Calculated properties

Q: What does r2SCAN meta-GGA give for an O atom (bonded to 1 In, 1 Ga and 1 Zn; 3.51 Å from the defect) at interstitial H (charge -1; as H on metal; nearest metals Zn at 1.6 Å, Zn at 1.8 Å, Ga at 3.0 Å, Zn at 3.4 Å and Zn at 3.4 Å) in amorphous InGaZnO4 generated with a cooling rate of 3 K/ps (remark: such values missed their lab check; a learned potential made the glass; usually not the lowest form at this charge; includes a lasting rearrangement of the glass)?
A: The quadrupole coupling C_Q of ¹⁷O is 3.47 MHz and the field-gradient asymmetry η is 0.77.